DFT results

r²SCAN gives an O atom (bonded to 2 In and 1 Ga; to 1 In, 1 Ga and 1 Zn without the defect; 3.63 Å from the defect) at an O vacancy (charge +2; the missing O was bonded to 2 In and 1 Ga; nearest metals Ga at 2.0 Å, In at 2.4 Å, Zn at 2.8 Å, Ga at 2.8 Å and In at 2.8 Å) in InGaZnO4 (amorphous, low density, 4.75 g/cm³) (remark: such values missed their lab check; a learned potential made the glass; includes a lasting rearrangement of the glass) a ¹⁷O NMR quadrupolar coupling parameter C_Q of 4.92 MHz and an electric field gradient asymmetry parameter of 0.49.
HSE06 on r2SCAN geometries gives an O atom (bonded to 2 Ga and 1 Zn; 2.83 Å from the defect) at an O vacancy (charge +2; the missing O was bonded to 1 In, 2 Ga and 1 Zn; nearest metals Ga at 2.4 Å, Zn at 2.5 Å, In at 2.5 Å, Ga at 2.8 Å and Ga at 3.6 Å) in In-Ga-Zn oxide (amorphous, 1:2:1 metal atomic ratio) (remark: such values missed their lab check; a learned potential made the glass) a ¹⁷O NMR quadrupolar coupling parameter C_Q of 5.77 MHz.